compound; symmetry; system; theory; remark; result
aqueous HF/HCl etching of the B–O bond of B(OH)F-OSi(OH)₃ (borosilicate glass cluster model); -; explicit solvation by 3 extra waters, 1 molar etchant in preassociated form, associative channel; ωB97M-V/C-PCM//B3LYP-D4; "this method missed its lab check; the change with temperature is unreliable; rough, as its top isn't a saddle"; common logarithm of the transition-state theory (TST) rate per bond per second with 1 molar pre-associated etchant at 80 °C 6.6
2H-aluminum nitride; -; Os_Al center, charge -2, spin 3/2, about C3v symmetry, nucleus: N with 4 Al at 1.87 to 1.91 Å, 3.51 Å from the atom with the most spin, mean of 6 alike; r2SCAN on HSE06 geometries; -; "CQ(¹⁴N) -0.10 MHz; Voronoi spin population of the atom 0.021 electrons"
monoclinic ZrO2; P21/c; Os on Zr's site, charge -1, spin 1/2, about C1 symmetry, nucleus: Zr with 7 O at 2.06 to 2.26 Å, 3.19 Å from the atom with the most spin; PBEsol on HSE06 geometries; -; Voronoi spin population of the atom 0.001 electrons
GaSb (F-43m) at 6.25% C occupancy of the Sb site (1.1×10²¹ C atoms per cm³); -; neutral dopants in a periodic supercell, lattice constants fixed at the undoped r2SCAN+rVV10 values, without SOC; HSE06 on r2SCAN geometries; not checked against measurements; depth of the Fermi level below the VBM (pristine host, same hole density, compensating jellium) 0.388 eV
(001)-oriented polar orthorhombic ZrO₂ (space group Pca2_1) between short-circuited (110)-oriented tungsten electrodes; -; thickness 8 cation planes, bcc W matched in-plane to the film, ideal abrupt single-domain model, P measured from the cubic fluorite reference, per outermost cation at the top interface 1/2 O taken out and 1/2 F put in, P directed at the top interface; RPBE on r2SCAN+rVV10 geometries; not checked against measurements; through-thickness electric field in the film (positive along P, negative against it) -0.1 MV/cm
interstitial H in amorphous In-Ge oxide (In:Ge = 5:1); -; -; HISS; "a learned potential made the glass; not checked against measurements; some of its traps are shallow in r2SCAN, and may ionise in a larger cell"; σ[E(OH + 2 adjacent trapped e⁻) − E(hydride)] across sites for q = -1 0.48 eV
the aqueous cleavage of the Si-Si bond of SiH3-SiH3 (a cluster model of silicon) by OH⁻; -; 1 further explicit water, etchant at 1 mol/L, associative path; LC-ωPBE-D3(BJ)/SMD//B3LYP-D4; "this method missed its lab check; with so few waters the separated reactants lie too high, so the etchant seems too reactive"; Gibbs free energy change from the separated reactants to the product complex at 25 °C -75.1 kJ/mol
silicon carbide (SiC); #186; C-site F at an a-type TED, 4H stacking, [0001] line with b = 1/3⟨11-20⟩, glide on (1-100), lowest-energy reconstruction found for the core, single defect per 10.1 Å length of dislocation; HSE06 on r2SCAN geometries; "the same calculation in r2SCAN missed its lab check in Si; may not be converged with the cell's size; a better reconstructed core would probably bind less"; "binding energy to the dislocation (positive = attractive) at a Fermi level 0.97 eV above the VBM 4.72 eV; binding energy to the dislocation (positive = attractive) at a Fermi level 1.89 eV above the VBM 5.66 eV"
fluorinated wurtzite ZnO(10-10), with 11.9 F per nm²; -; "surface O atom (bonded to 3 Zn; 2.7 Å below the adsorbate-free surface's top heavy atom) beside intact adsorbed hexafluoroacetylacetone (enol), coverage 0.75 per nm²"; r2SCAN+rVV10; "the surface is metastable, as it has a lower form; at best metastable, as a reacted form is lower; a bond of the surface opens"; "smallest bond length d(O–Zn) 1.87 Å; d_max(O–Zn) 1.91 Å"
diamond-cubic germanium; #227; nearest-neighbor N_Ge–B_Ge pair, spin-polarized, total moment 2 μB at charge state -2 and 1 μB at charge state -3; HISS; "one charge is never the lowest (negative U); the spin is unsure; it has rearranged away from the named sites; the pair isn't bound at some charges; such values missed their lab check"; "vertical transition energy for radiative electron capture, initial charge state -2 0.07 eV; E_abs for electron photoemission to the conduction band from q = -3 (vertical) 0.43 eV; vertical transition energy for radiative hole capture, initial charge state -3 0.63 eV; E_opt (vertical), hole photoionization to the valence band from charge -2 0.99 eV"
H interstitial in amorphous In-Si-Zn-O (In:Si:Zn = 3:1:2); -; 145-atom cell, configuration 3; r2SCAN + transition-state theory; "a learned potential made the glass; not checked against measurements"; "ratio of proton to deuteron diffusivity at 100 °C 1.4; ratio of proton to deuteron diffusivity at 200 °C 1.3; ratio of proton to deuteron diffusivity at 300 °C 1.3; ratio of proton to deuteron diffusivity at 400 °C 1.3"
adsorbed AlH(CH₃)₂ on CoAl(110) (mixed Al/Co termination, Cl precoverage 6.6 nm⁻²); -; A = 0.91 nm²; optB88-vdW//rev-vdW-DF2; "the same calculation in rev-vdW-DF2 missed its lab check on clean surfaces; an adsorbed state may be short-lived; it may split as it lands"; shift in adsorption energy vs. the clean surface (positive if weaker) 0.49 eV
amorphous mixed oxide of indium, gallium and zinc in the atomic proportions 1:3:6; -; "O atom (bonded to 2 In and 2 Zn; 2.80 Å from the defect) at an O vacancy holding one H (charge -1; as H on metal; the missing O was bonded to 3 In and 1 Zn; nearest metals In at 2.1 Å, Zn at 2.3 Å, In at 2.4 Å, In at 2.4 Å and In at 3.1 Å)"; HSE06 on r2SCAN geometries; "such values missed their lab check; a learned potential made the glass; it may ionize in a larger cell; metals trap two of the electrons, and in HSE06 such forms are almost never as stable as charge +1"; nuclear quadrupole coupling constant C_Q of ¹⁷O 3.58 MHz
the gas-phase abstraction Co(tmeda)Cl2 + Cl → Co(CH3N(CH3)CH2CHN(CH3)CH3)Cl2 + HCl; -; tmeda: tetramethylethylenediamine; r2SCAN-D4//ωB97X-D3(BJ); "the same calculation in ωB97M-V missed its lab check on transition metals' reaction enthalpies; spin-contaminated"; H(products) − H(reactants) at 298 K -76.5 kJ/mol
the gas-phase ligand exchange SiH2ClCH3 + SiH4 → SiH3Cl + SiH3CH3; -; -; PBE0-D3(BJ)//ωB97X-D3(BJ); not checked against measurements; H(TS) − H(separated reactants) at 298 K on the singlet (S = 0) surface 249.1 kJ/mol
gaseous Ti(NEt2)4; -; name: tetrakis(diethylamido)titanium; G0W0@ωB97X-D3(BJ)//ωB97X-D3(BJ); not checked against measurements; EB of occupied level 25 (numbered from the HOMO, degenerate levels grouped) 26.7 eV
HfCp(NMe2)3 adsorbed on hydroxylated β-Ga2O3(010), with 5.8 terminal OH and 5.8 bridging OH per nm²; -; not dissociated, surface concentration 0.73E14 cm-2; rev-vdW-DF2//r2SCAN+rVV10; "not checked against measurements; at best metastable, as a reacted form is lower in r2SCAN+rVV10"; energy of adsorption, negative when adsorption is favorable -1.08 eV
m-hafnium oxide; -; nearest-neighbor Si_Hf–Nb_Hf pair, spin-polarized, total moment 1 μB at charge state +2 and 0 μB at charge state +1; HISS; "the same atoms are lower as another defect; such barriers missed their lab check, and real ones can be far lower"; classical activation energy for electron capture at charge +2, from the CC diagram 2.48 eV
aqueous-phase scission of the zirconium–oxygen bond in Zr(OH)₃-OZr(OH)₃ (a molecular model for ZrO₂) by H₃PO₄; -; pathway with the entering group first bound to the metal, at 1 M etchant with 3 more explicit waters; ωB97M-V/SMD//B3LYP-D4; "this method missed its lab check; the metal has fewer neighbors than in many solids, so may react far more easily than its film; the metal may hold too few waters; ωB97M-V's barriers on metals are below measured ones; forms with a further bridge, which can be much lower, were left out"; "gas-phase electronic energy term in the Gibbs free energy barrier ΔG‡ at 25 °C 57.1 kJ/mol; ΔΔG‡_solv (continuum model, 25 °C) -0.6 kJ/mol; contribution of the zero-point energy change to the free energy of activation at 25 °C -2.4 kJ/mol; thermal enthalpy correction to ΔG‡ (excluding ZPE) at 25 °C -0.4 kJ/mol; ΔG‡ − ΔH‡ at 25 °C (entropic term, −TΔS‡) 0.9 kJ/mol"
Ge₄Se₃S; #2; Tiᵢ center, alloy with an ordered atomic arrangement; r2SCAN+rVV10; -; "net atomic charge of Ti from Bader analysis, defect charge state +4 1.67 e; net atomic charge of Ti from Bader analysis, defect charge state +3 1.55 e; net atomic charge of Ti from Bader analysis, defect charge state +2 1.44 e; net atomic charge of Ti from Bader analysis, defect charge state 0 1.44 e; net atomic charge of Ti from Bader analysis, defect charge state -1 1.50 e; net atomic charge of Ti from Bader analysis, defect charge state -2 1.34 e"
adsorbate-free Ru(0001); -; band of the antisymmetric deformation of CH3 bonded to three Ru (2 modes per cell) at the reacting site after the step AlMe2(OiPr) → AlMe(OiPr)* + Me*, simulation cell of 1.0 nm²; r2SCAN+rVV10; "not checked against measurements; the product may have lower forms"; infrared band strength per cell for out-of-plane polarisation 0.2 km/mol
gas-phase dissociative ionization e⁻ + Pt(CO)3(py) → Pt(CO)2(py) + CO⁺ + 2 e⁻; -; py: pyridine; PBE0-D3(BJ)//ωB97X-D3(BJ); not checked against measurements; thermochemical reaction threshold ΔE(0 K) 14.78 eV
Pca2₁ HfO₂ with Sc on 3.12% and V on 3.12% of the cation sites; -; stress-free, one SQS (Hf₃₀ScVO₆₄), homogeneous switching, polar layers become spacers and spacers become polar; HSE06 on r2SCAN+rVV10 geometries; another path to the same state is lower; calculated band gap Eg (at the transition state) 3.62 eV
TS3, aqueous H₂O₂ attack on the Hf-O bond of Hf(OH)F₂-OHf(OH)₃ (HfO₂ cluster), O-O bond of H₂O₂ retained; -; "3 further explicit waters, etchant at 1 mol/L, a path on which the metal first binds the new group; at this point: Hf-O breaks"; B3LYP-D4/C-PCM; -; "Hf–O_LG distance (LG: leaving group) 3.125 Å; abs(ν_imag) 100 cm-1"